Calculated properties

When monoclinic Ba2BiSbO6 is calculated with r²SCAN, the minimum distance from Bi to any other atom is 2.320 Å.
When Cd1 Pb1 Se1 Te1 [No. 160] (uniaxial strain ∥ [11-20]: -1.5%) is calculated with mBJ, the calculated bandgap is 0.61 eV.